{"formula": "Hf2Si3Ge5", "sg": "I-4m2", "xc": "PET-MAD-S 1.6 (machine-learned potential)", "volume [Å³ per atom]": 24.2}
{"formula": "scandium tantalate (ScTaO4)", "sg": "P2/c", "case": "using the LuTaO4 cell parameters", "xc": "DFT (PBE)", "theoretical band gap [eV]": 3.70}